DFT results

Crystal & System & Method & Remark & Result \\
\hline
amorphous SiO$_2$ with 4.1×10¹⁴ OH/cm² & reaction [C2H3O2]* + Hf(OtBu)4 → OtBu* + [C2H3O2]Hf(OtBu)3 (Hf(OtBu)4 = tetrakis(tert-butoxo)hafnium) at a full inhibitor layer of acetic acid (bound by AcOH + OH* → C2H3O2* + H2O; 3.4 per nm²), less one molecule per cell,, 1.45 nm² cell, gas at 10 Pa & transition-state theory on rev-vdW-DF2//r²SCAN+rVV10 & not checked against measurements; one patch of a glass that a learned potential made; the slab has a lower form; with estimated vibrations & base-10 logarithm of the per-site net rate in s⁻¹ at 150 °C, assuming no competing reactions -8.2; base-10 logarithm of the per-site net rate in s⁻¹ at 250 °C, assuming no competing reactions -7.8; base-10 logarithm of the per-site net rate in s⁻¹ at 350 °C, assuming no competing reactions -7.6 \\
amorphous indium zinc oxide (In:Zn = 2:1 in atomic ratio) with interstitial oxygen & at a site where it rests at charge 0 as a peroxide ion, with O bonded to Zn at 2.02 Å, In at 2.31 Å, and O bonded to In at 2.12 Å, Zn at 2.15 Å, Zn at 2.16 Å, Fermi level at the conduction band minimum, against ½O2 & HISS & a learned potential made the glass; not checked against measurements, and a related check on crystals missed; a single hole may be bound too weakly; one site in one model; a lower form of another sort isn't counted & ΔE$_f$ (charge -1) 0.48 eV \\
bare (0001)-oriented β-Si$_3$N$_4$ surface & C atom (in C3H8N; bonded to 2 H, N and C) of the adsorbed product of the step Hf(NEtMe)4 → Hf(NEtMe)3* + NEtMe*, coverage 0.67 per nm² & HSE06 ΔSCF on r²SCAN+rVV10 geometries & not checked against measurements; the surface is metastable, as it has a lower form; the product may have lower forms & XPS chemical shift of C 1s vs. C bonded to 2 H, N and C in Hf(NEtMe)4(g) 0.00 eV \\
tetragonal rutile tin dioxide & Fe$_\text{Sn}$, charge 0, spin 2, about D2h symmetry, nucleus: O with 3 Sn at 2.05 to 2.07 Å, 4.69 Å from the atom with the most spin, mean of 2 alike & PBEsol on HSE06 geometries & - & Fermi contact hyperfine coupling a$_{iso}$ of ¹⁷O -3.91 MHz; electron–nuclear dipolar coupling constant T for ¹⁷O (A∥ = A$_{iso}$ + 2T) -0.41 MHz; oxygen-17 quadrupole coupling constant (QCC) 6.42 MHz; N↑ − N↓ in the atom's Voronoi cell 0.012 electrons \\